DFT results

r2SCAN gives a (01-12) slab of Ni3SeS [R3, rhombohedral] (remark: on the first side of (01−12), next to Ni) a dissociative adsorption barrier of gas-phase NH3 (r2SCAN) of 1.37 eV, a r2SCAN E_act for NH3_ads dissociation of 2.38 eV, an E_TS(NH3 dissociation, r²SCAN) of 1.37 eV and a r2SCAN dissociative adsorption energy of NH3 (adjacent fragments) of 0.87 eV.

r2SCAN gives a (010) slab of HfNb8WC8H2 [Cm, monoclinic] (remark: on (010), N next to Hf, H to C and Hf) a dissociative adsorption barrier of gas-phase NH3 (r2SCAN) of 0.17 eV, a r2SCAN E_act for NH3_ads dissociation of 1.24 eV and an E_TS(NH3 dissociation, r²SCAN) of 0.17 eV.

r2SCAN predicts that a (131) slab of Sn2CoLa [Cmcm, orthorhombic] (remark: on (131), N next to Co and La, H to Co) has a dissociative adsorption barrier of gas-phase NH3 (r2SCAN) of 0.01 eV, a r2SCAN E_act for NH3_ads dissociation of 0.93 eV and an E_TS(NH3 dissociation, r²SCAN) of 0.01 eV.

r2SCAN gives a (112) slab of Mn2BaAsN [Cmcm, orthorhombic] (remark: on (112), with the saddle 0.08 eV below the gas) a dissociative adsorption barrier of gas-phase NH3 (r2SCAN) of 0.00 eV.

r2SCAN gives a (0001) slab of χ-Co3W (remark: on (0001), with the saddle 0.05 eV below the gas) a dissociative adsorption barrier of gas-phase NH3 (r2SCAN) of 0.00 eV.

r2SCAN predicts that the (100) surface of SmTiO3 [Pnma] (remark: on (100), with the saddle 0.51 eV below the gas) has a dissociative adsorption barrier of gas-phase NH3 (r2SCAN) of 0.00 eV.

r2SCAN gives the (100) surface of Ba3ZnO [Pnma] (remark: on (100), with the saddle 0.19 eV below the gas) a dissociative adsorption barrier of gas-phase NH3 (r2SCAN) of 0.00 eV.

r2SCAN gives a (10-1) slab of GaHgCa2 [P21/m, monoclinic] (remark: on (10−1), N next to Ca, H to Ca and Hg) a dissociative adsorption barrier of gas-phase NH3 (r2SCAN) of 0.13 eV, a r2SCAN E_act for NH3_ads dissociation of 0.92 eV and an E_TS(NH3 dissociation, r²SCAN) of 0.13 eV.